We ran r2SCAN+rVV10 on W at the coincidence interface of Rh(111) with two sheets of graphene (one solute atom per 0.81 nm², matched at 13:16 surface cells, rotated by 13.9°, graphene strained by -1.6% and -1.6%) (remark: the same calculation in r2SCAN missed its lab check; an idealized interface, with no sites tried inside the graphene; the host has moments that may be an artifact) and found that its segregation-induced change in the ideal work of separation per solute atom left on the graphene side (Rice-Wang, negative = embrittling) is 9.36 eV and its change in the ideal work of adhesion per unit area, solute on the graphene fracture surface is 1.86 J m-2.

We ran r2SCAN on tin at the coincidence-lattice interface of iridium (111) with the titanium-terminated (111) face of TiN (one solute per 1.02 nm² of interface, lattice-matched at 16:13 surface cells with a 13.9° twist, mismatch strain of 0.8% and 0.8% taken up by TiN) (remark: this method missed its lab check; an idealized interface, with no sites tried inside the TiN; the conductor would break within itself first) and found that its Rice-Wang change in cleavage work per impurity atom (negative when embrittling), impurity left on the TiN side of the cleaved interface is -1.13 eV and its ΔW_sep (solute on the TiN fracture surface) is -0.18 J m-2.

We ran r2SCAN on Sn at the coincidence interface of Mo(110) with Ru(0001) (one solute atom per 1.05 nm², matched at 15:16 surface cells, rotated by 24.7°, Ru strained by 3% and 0.9%) (remark: this method missed its lab check; an idealized interface, with no sites tried inside the Ru) and found that its free-surface minus interface segregation energy per solute atom (Rice-Wang, negative = embrittling), with the solute on the Mo fracture surface is -1.93 eV and its change in ideal work of separation per area, solute remaining on the Mo surface is -0.29 J m-2.

We ran r2SCAN+rVV10 on Ti-doped Mo(110)/bilayer graphene coincidence interface (one solute atom per 1.12 nm², matched at 16:22 surface cells, rotated by 6.2°, graphene strained by -0.1% and -2.6%) (remark: the same calculation in r2SCAN missed its lab check; an idealized interface, with no sites tried inside the graphene) and found that its segregation-induced change in the ideal work of separation per solute atom left on the graphene side (Rice-Wang, negative = embrittling) is 4.93 eV and its change in the ideal work of adhesion per unit area, solute on the graphene fracture surface is 0.71 J m-2.

When Ge substituting for Al at the Σ3 (111)[1-10] symmetric tilt grain boundary in CsCl-type RuAl (one solute atom per 0.62 nm²) is calculated with PBEsol (remark: not checked against measurements; the fracture surfaces are metastable), the solute-induced change in the work of separation per solute atom in the Rice-Wang model, lowest-energy site on either fracture surface (negative = embrittling) is -0.63 eV.

When interstitial N at the metastable form of the coincidence interface of tetragonal MoSi2(110) with O-terminated α-quartz SiO2(0001) (one solute per 1.59 nm² of interface, lattice-matched at 9:7 surface cells with a 19° twist, mismatch strain of 4.4% and 4% taken up by SiO2) is calculated with RPBE (remark: the same calculation in r2SCAN missed its lab check; an idealized interface, with no sites tried inside the SiO2; the partner has distorted; the clean interface may be only metastable; the fracture surfaces are metastable; the conductor would break within itself first; the bare oxygen-rich face may have a lower form), the Rice-Wang change in cleavage work per impurity atom (negative when embrittling), impurity left on the MoSi2 side of the cleaved interface is 0.55 eV.

We ran r2SCAN on Y at the Σ9 (221)[1-10] symmetric tilt grain boundary in fcc Cu (one solute atom per 0.77 nm²) (remark: only its sign was checked against measurements) and found that its Rice-Wang change in cleavage work per impurity atom (negative when embrittling), impurity left in place on cleavage is -0.31 eV and its ΔW_sep per unit area, no solute redistribution after cleavage is -0.06 J m-2.

We ran PBEsol on Ru on the Mo site at the tetragonal MoSi2(110)‖β-Si3N4(0001) coincidence interface (one solute per 0.53 nm² of interface, lattice-matched at 3:1 surface cells with a 29.9° twist, mismatch strain of 3.1% and 2.8% taken up by Si3N4) (remark: the same calculation in r2SCAN missed its lab check; an idealized interface, with no sites tried inside the Si3N4; the fracture surfaces are metastable; includes a transfer of charge that parted faces wouldn't have) and found that its Rice-Wang change in cleavage work per impurity atom (negative when embrittling), impurity left on the Si3N4 side of the cleaved interface is 5.44 eV.

When Al at the coincidence interface of Ru(0001) with β-Si3N4(0001) (one solute atom per 1.58 nm², matched at 25:3 surface cells, rotated by 30°, Si3N4 strained by 2.6% and 2.6%) is calculated with r2SCAN (remark: this method missed its lab check; an idealized interface, with no sites tried inside the Si3N4; the fracture surfaces are metastable; includes a transfer of charge that parted faces wouldn't have), the Rice-Wang change in cleavage work per impurity atom (negative when embrittling), impurity left on the Si3N4 side of the cleaved interface is 0.26 eV and the ΔW_sep (solute on the Si3N4 fracture surface) is 0.03 J m-2.

We ran r2SCAN on cobalt substituting for silicon at the (211) twin boundary in C11b MoSi2 (areal solute density 1/0.85 nm⁻²) (remark: not checked against measurements) and found that its Rice-Wang change in cleavage work per impurity atom (negative when embrittling), impurity left in place on cleavage is 1.85 eV, its ΔW_sep per unit area, no solute redistribution after cleavage is 0.35 J m-2 and its E_seg^FS (substitutional in bulk MoSi2 → as-cleaved surface site, negative = bound) is -0.15 eV.

When Cu at the Σ3 (112)[1-10] symmetric tilt grain boundary in bcc W (one solute atom per 0.74 nm²) is calculated with r2SCAN (remark: only its sign was checked against measurements), the Rice-Wang change in cleavage work per impurity atom (negative when embrittling), impurity left in place on cleavage is -1.00 eV and the ΔW_sep per unit area, no solute redistribution after cleavage is -0.22 J m-2.

We ran PBEsol on interstitial C at the Al-terminated θ-CuAl2(001)/N-terminated WC-type TaN(0001) coincidence interface (one solute per 1.08 nm² of interface, lattice-matched at 3:15 surface cells with a 15° twist, mismatch strain of 0.1% and -3.7% taken up by TaN) (remark: the same calculation in r2SCAN missed its lab check; an idealized interface, with no sites tried inside the TaN; the fracture surfaces are metastable; the conductor would break within itself first) and found that its Rice-Wang change in cleavage work per impurity atom (negative when embrittling), impurity left on the CuAl2 side of the cleaved interface is -0.55 eV.